Computed values

r²SCAN predicts that BaSnF5 [I4/mmm] has a magnetic moment per atom of 0.00 μB/atom. r²SCAN predicts that Al₃BS₆ [Cm] has a calculated minimum vertical gap between the valence and conduction bands of 2.04 eV. r²SCAN gives L10 PdCd a magnetic moment per atom of 0.00 μB/atom. r²SCAN predicts that Na2Ti2Sb2O [I4/mmm] has a calculated density of 4.65 g/cm^3, a decomposition energy (negative if stable) of -48 meV atom⁻¹, a cohesive energy (E_coh) of 4.03 eV/atom and a density of states at the Fermi level of 0.05 per eV per atom.